- thorium monoselenide, (110) thin film, ca. 10 Å thick: HSE06 E_vac − E_F 2.25 eV
- MgAg2SiSSe3 (space group Cm): B3PW91 calculated largest energy gap near the Fermi level 2.221 eV, calculated gap between the highest occupied and lowest unoccupied levels 2.221 eV
- Co2Al2Ge (space group P-3m1): LDA density of states N(E) averaged over approximately E_F ± 0.4 eV 0.615 states/eV per atom
- V2AuS4 (space group Imm2), (110) surface, 9.2 Å film: HSE06 E_vac − E_F 4.84 eV
- Zr4TiZn5 (space group P4/mmm), (1 0 1) surface, 12.7 Å thick: HSE06 calculated bandgap energy 0.00 eV
- CdI2-type hafnium ditelluride, neutral vacant Te site, Hf-rich case, periodic cell with 27 atoms: r2SCAN+D3(BJ) formation energy E_f 1.76 eV
- CaBi2O6 (space group P42/mnm): PBEsol calculated gap between the highest occupied and lowest unoccupied levels 0.000 eV
- V8Cr (space group I4/mmm), (101) surface, 8.4 Å film: HISS density of states N(E) averaged over approximately E_F ± 0.2 eV 0.846 states/eV per atom
- V4InAlC2 (space group P-6m2): r2SCAN a 2.949 Å, unit cell dimension c 13.33 Å
- rhombohedral aluminum carbide, substitutional Mn impurity at the Al site (site 2 of 2), 1/16 substitution: r2SCAN substitution energy E_sub 1.48 eV
- TaIr (space group Pmma), (1 0 0) surface, 13.7 Å thick: PBEsol E_surf 2.59 J/m2
- Bi2OS2 (space group Cmc21), neutral vacant S site (3-fold site), 30-atom supercell, referenced to the pure elements: HSE06 (remark: doubtful: it includes the strain energy of another functional's geometry) formation energy E_f 1.81 eV